Simulation summary

| compound | symmetry | functional | density of states within about 0.2 eV of the Fermi level [states/eV per atom] |
|---|---|---|---|
| intermetallic Pd₅Zn₄Al | No. 123 | r2SCAN+SOC | 0.314 |